{"formula": "regular Si atom (as a self-trapping site) near the interface of SiO2 on Si(001) (model 4)", "case": "at a depth of 2.9 Å in amorphous SiO2 from interface 1, 4-fold coordinated by O", "xc": "TASK", "remark": "one site in one model; shallow levels aren't counted", "equilibrium charge state for any Fermi level position in the Si gap [e]": 0.00}
{"formula": "IrSi (iridium monosilicide)", "sg": "Pnma, no. 62", "case": "solute Y atoms, chemical potentials bounded by the elemental phases or spontaneous vacancy formation, competing compounds not considered", "xc": "RPBE on r2SCAN geometries", "remark": "the same calculation in r2SCAN missed its lab check; this route is in doubt", "equilibrium activation energy for diffusion by the Ir vacancy mechanism, relative to its most stable site (Ir-rich limit) [eV]": 3.88, "activation energy for Ir-vacancy-mediated diffusion at equilibrium under Si-rich conditions, referenced to the most stable site [eV]": 1.88}
{"formula": "bare Pt(111)", "case": "O atom (bonded to C, and to Pt of the surface) of intact adsorbed HCOOH, coverage 0.94 per nm²", "xc": "RPBE ΔSCF on r2SCAN+rVV10 geometries", "remark": "not checked against measurements", "O 1s binding energy shift relative to O bonded to C in gas-phase HCOOH (work function of the adsorbate-free surface added) [eV]": -1.39}
{"formula": "hydroxylated α-cristobalite SiO2(101) with 4.9 single silanols per nm²", "case": "reaction Cr(CO)6 → Cr(CO)5* + CO (neutral ligand's displacement), periodic surface cell, 1.63 nm²", "xc": "rev-vdW-DF2//r2SCAN+rVV10", "remark": "not checked against measurements", "reactant adsorption energy (negative if bound) [eV]": -0.41, "reaction energy from separated reactants to separated products [eV]": 0.79, "reaction energy for the lowest-energy site found, between separated reactants and separated products [eV]": 0.75, "reaction energy from separated reactants to adsorbed products, before desorption [eV]": 0.65, "ΔE_des of the gaseous product [eV]": 0.14}
{"formula": "H-terminated Ge(110) (one H per top Ge atom) with 4.4 H per nm² replaced by Br", "case": "1.36 nm^2 surface supercell", "xc": "r2SCAN+rVV10", "average Bader charge on added Br atoms coordinated to 1 Ge [e]": -0.46, "average Br-Ge distance for added Br with 1 bonded Ge neighbors [Å]": 2.340}
{"formula": "c-silicon", "case": "Ge_Si-Fe_i, spin state with total moment 3 μB for defect charge +1 and 2 μB for defect charge 0", "xc": "DD-r2SCAN", "remark": "the pair isn't bound at some charges; such barriers missed their lab check, and real ones can be far lower", "Marcus-theory energy barrier to electron capture, initial charge +1 [eV]": 0.67, "Marcus barrier for hole capture in charge state 0 [eV]": 0.51}
{"formula": "product-complex minimum on the gas-phase potential energy surface for the protolysis WBr4F + HF → WBr3F2 + HBr", "case": "calculated as a doublet", "xc": "PBE0-D3(BJ)//ωB97X-D3(BJ)", "remark": "not checked against measurements; strong spin-orbit coupling is left out", "298 K enthalpy referenced to the isolated reactants [kJ mol⁻¹]": -42.0}
{"formula": "hydroxylated (0001) surface of hexagonal La2O3 with 10.0 OH groups per nm²", "case": "reaction OH* + H2S → SH* + H2O (surface group's replacement), periodic surface cell, 1.20 nm²", "xc": "r2SCAN+rVV10", "remark": "not checked against measurements; no saddle was found; the barrier from the intact adsorbed state is unknown; the product isn't quite the equation's", "ΔE‡ (from the start of the path) [eV]": 0.00, "overall energy barrier including desorption (largest rise from any state to a later one) [eV]": 0.43}
{"formula": "cuprite (cuprous oxide)", "case": "point defect H_i, total spin moment of 1 μB in the 0 charge state and 0 μB in the -1 charge state, with a metastable structure in the -1 charge state", "xc": "DFT-HSE06", "remark": "from an extrapolated curve; such barriers missed their lab check, and real ones can be far lower", "classical thermal barrier for hole capture from the 1D configuration-coordinate model, starting charge state -1 [eV]": 2.44}
{"formula": "α-In2Se3-type monolayer AlInS3 (S-Al-S-In-S, bottom to top)", "case": "reversed form, fourfold metal above, in the cell of the polar form with fourfold metal below", "xc": "DFT-PBEsol", "remark": "not checked against measurements", "valence-band maximum (VBM) vs. vacuum above the slab [eV]": -5.566, "conduction band minimum relative to the top vacuum level [eV]": -3.922}
{"formula": "indium zinc oxide (amorphous, 5 In per 1 Zn)", "case": "O atom (bonded to 4 In; 3.00 Å from the defect) at interstitial H (charge -1; as a hydroxyl; nearest metals Zn at 2.5 Å, Zn at 2.7 Å, In at 2.8 Å, In at 2.8 Å and In at 2.9 Å)", "xc": "DFT-r2SCAN", "remark": "such values missed their lab check; a learned potential made the glass; it may ionize in a larger cell; metals trap two of the electrons, and in HSE06 such forms are almost never as stable as charge +1; the sign means little, as η is near 1", "C_Q(¹⁷O) [MHz]": 1.96, "EFG tensor asymmetry": 0.94}
{"formula": "amorphous In-Ga-Zn oxide (In:Ga:Zn = 3:2:1)", "case": "O atom (bonded to 3 In and 1 Zn; 3.19 Å from the defect) at an O vacancy holding one H (charge -1; as H on metal; the missing O was bonded to 1 In, 1 Ga and 1 Zn; nearest metals Zn at 1.9 Å, Ga at 1.9 Å, In at 2.2 Å, Ga at 3.2 Å and In at 3.7 Å)", "xc": "LAK on r2SCAN geometries", "remark": "such values missed their lab check; a learned potential made the glass; metals trap two of the electrons, and in HSE06 such forms are almost never as stable as charge +1", "C_Q(¹⁷O) [MHz]": 2.34}
{"formula": "O diffusion along the metastable form of the coincidence interface of Mo(110) with two sheets of graphene", "case": "coincidence lattice of 16:22 surface meshes, azimuthal rotation 6.2°, graphene strained by -0.1% and -2.6%", "xc": "RPBE+D4", "remark": "the same calculation in r2SCAN missed its lab check; an idealized interface; some host atoms leave their sites in the lowest form; its electronic state is unsure; its dispersion energy is unsure; the clean interface may be only metastable", "diffusion barrier of interstitial O along [-111] [eV]": 1.58, "diffusion barrier of interstitial O along [1-12] [eV]": 1.58}
{"formula": "gas-phase abstraction Mo((CH3)3CN)2Cl2 + H → Mo(CH3C(CH2)(CH3)N)((CH3)3CN)Cl2 + H2", "xc": "ωB97X-D3(BJ)", "internuclear distance R(H–H) of the bond created in the second product [Å]": 0.76, "Mayer bond order of the new H-H bond in the second product": 1.00}
{"formula": "sinoite (disilicon dinitride oxide)", "case": "point defect Cu_Si, spin state with total moment 1 μB for defect charge -2 and 0 μB for defect charge -3", "xc": "DFT-HSE06", "remark": "such values missed their lab check", "0 K emission peak width (FWHM) for capture of a VBM hole by the -3 charge state [eV]": 0.54}
{"formula": "reaction Ru(C6H6)(chd)* + O* → Ru(chd)* + cyclo[CH(O)CHCHCHCHCH]* on Ru(0001) precovered with 7.5 O per nm²", "case": "1.59 nm² cell, chd: 1,3-cyclohexadiene", "xc": "harmonic transition-state theory on rev-vdW-DF2", "remark": "this method missed its lab check on clean surfaces' barriers; the path may rise further; only an estimate, as no saddle converged; may be too fast, as any rise to the separated fragments isn't counted", "log10 of the forward rate constant in s⁻¹ at 200 °C, per site at unit coverages": 2.2, "log10 of the forward rate constant in s⁻¹ at 300 °C, per site at unit coverages": 3.9, "log10 of the forward rate constant in s⁻¹ at 400 °C, per site at unit coverages": 5.0}
{"formula": "gas-phase proton-transfer reaction TaF5 + PH3 → Ta(PH2)F4 + HF", "xc": "transition-state theory with Eckart tunneling on PW6B95-D3(BJ)//ωB97X-D3(BJ)", "remark": "the same calculation in ωB97M-V missed its lab check on rates", "log10 of the high-pressure-limit rate constant (cm³ molecule⁻¹ s⁻¹) at 100 °C": -30.3, "log10 of the high-pressure-limit rate constant (cm³ molecule⁻¹ s⁻¹) at 200 °C": -26.7, "log10 of the high-pressure-limit rate constant (cm³ molecule⁻¹ s⁻¹) at 300 °C": -24.3, "log10 of the high-pressure-limit rate constant (cm³ molecule⁻¹ s⁻¹) at 400 °C": -22.5}
{"formula": "cubic zinc telluride", "case": "point defect As_Te, -1 charge state, 1 × 10²⁰ defects per cm³, excluding phonon scattering by free carriers", "xc": "PBEsol (partly with r2SCAN force constants) + T-matrix and Boltzmann transport", "remark": "the same calculation in r2SCAN missed its lab check on dopants that give free carriers", "LTC at 300 K with the defect modelled solely by its mass difference ΔM [W/mK]": 20.1}
{"formula": "4H-silicon carbide", "case": "Si_C-Si_C, 4H polytype, charge +2, Cs symmetry, local vibrational mode: the 2nd highest of 3, mostly of atoms other than the defect's Si, in a phonon gap", "xc": "DFT-r2SCAN", "remark": "its lab check passed, but had no case like this", "change in harmonic wavenumber when the defect's silicon-28 atom is replaced by silicon-30 [1/cm]": -2.1}
{"formula": "a-InGaZnO4 cooled at a rate of 3 × 10¹² K/s", "case": "O atom (neighbours Ga at 1.90 Å (which has 4 O), In at 2.18 Å (5 O), In at 2.27 Å (6 O), In at 2.27 Å (5 O)), no defects, quench #3, broadening = 1 eV, energy calibrated to expt. ZnO peak", "xc": "r2SCAN with a full core hole", "remark": "not checked against measurements; a learned potential made the glass", "O K-edge XANES peak height (absolute cross section, peak 1 of 3) [Mb]": 1.27, "O K-edge XAS intensity at the top of peak 2 of 3 (as a cross section) [Mb]": 0.78, "σ_abs at the 3rd of 3 O K-edge peaks [Mb]": 0.39}
{"formula": "MgO", "sg": "Fm-3m", "case": "Mn on Mg's site, net spin 4 μB at charge +1 and 5 μB at charge 0", "xc": "HISS", "remark": "from an extrapolated curve; such barriers missed their lab check, and real ones can be far lower", "classical thermal barrier for hole capture from the 1D configuration-coordinate model, starting charge state 0 [eV]": 0.30}
{"formula": "Ta", "sg": "Im-3m", "case": "Br migration by the interstitial mechanism, under 1 bar of Br2, as if the solution stayed dilute and no compound formed", "xc": "r2SCAN+rVV10 + harmonic transition-state theory on rescaled r2SCAN geometries and vibrations", "remark": "not checked against measurements", "log₁₀ of the permeability Φ (atoms m⁻¹ s⁻¹) at 100 °C": -41.3, "log₁₀ of the permeability Φ (atoms m⁻¹ s⁻¹) at 400 °C": -15.3, "log₁₀ of the permeability Φ (atoms m⁻¹ s⁻¹) at 800 °C": -3.2}
{"formula": "reaction Ti(CH3CH(CH3)O)4* → Ti(CH3CH(CH3)O)3(CH3C(CH3)O)* + H* on Si-terminated C54-TiSi2(111) precovered with 7.7 CH3 per nm²", "case": "cell cross-section 1.82 nm^2", "xc": "rev-vdW-DF2", "remark": "this method missed its lab check on clean surfaces' barriers; the surface itself rearranges; a lower path may have been missed", "Ea,app (from the gas-phase reactant) [eV]": 1.31}
{"formula": "excess Ru atom in non-crystalline Y2O3", "case": "q = +1, midgap Fermi level, mean over the most stable site in each supercell", "xc": "r2SCAN+rVV10 on r2SCAN geometries", "remark": "not checked against measurements; a learned potential made the glass; the glass settled further in some cells", "formation energy in the Ru-rich limit (bulk Ru reference) [eV]": 2.62, "E_sol (ref. free Ru atom) [eV]": -4.05}